formula  case  method  remark  d_min(C-C) at the solute [Å]  distance between the carbon solute and its closest copper neighbor [Å]  q_Bader of the C solute [e]  carbon solute atomic volume from Voronoi analysis [Å^3]
C at the coincidence interface of Cu(111) with C-terminated 3C-SiC(-1-1-1)  most stable site, solute coverage 1 atom per 0.72 nm², 13:9 coincidence cell, 13.9° rotation, SiC strained -1.4% and -1.4%  r2SCAN  an idealized interface, with no sites tried inside the SiC  1.43  1.96  -0.59  9.4